## tetragonal CuTiP2 [P4/nmm, no. 129], lattice parameters set to CuZrP2 values
PBEsol results
basal-plane resistivity due to electron-phonon scattering at 300 K: 30.76 μΩ·cm
phonon-limited resistivity along the c axis at 300 K: 94.04 μΩ·cm
dimensionless electron–phonon coupling λ_el-ph: 0.479
electron MFP at 300 K: 4.113 nm